With PET-OMAD-S (machine-learned potential), we obtain for Sc2In4TeS7 (space group #6) (remark: doubtful: it includes the strain energy of another functional's geometry) an energy of mixing from ScIn2Te4 and ScIn2S4 in the R-3m structure of 1.237 meV/atom. With DFT (PBEsol), we obtain for CrWCN (space group #156) an elastic constant C13 of 180.4 GPa, an elastic constant C33 of 912.9 GPa, an elastic constant C44 of 212.3 GPa, a Poisson's ratio (Hill average) of 0.229, a longitudinal speed of sound in a polycrystal of 7.764 km/s and a transverse speed of sound in a polycrystal of 4.605 km/s. With HISS+SOC, we obtain for the LaPtAuSi2(1 0 0) surface (space group #129) (8.6-Å-thick slab) (remark: doubtful: it includes the strain energy of another functional's geometry) a surface energy of 1.5 J/m2. With DFT-LDA, we obtain for the Sn_Cu defect in stannite Cu2ZnGeSe4 (space group #121) (sublattice concentration 1/8) (remark: doubtful: it includes the strain energy of another functional's geometry) a substitution energy of 1.8 eV.